Crystal, Symmetry, Case, Theory, Density of states within about 0.4 eV of the Fermi energy [states/eV per atom]
Ta3V4Sn, #123, "neutral vanadium antisite on the Ta site (site 1 of 3), 32 atoms per supercell", PBEsol, 1.158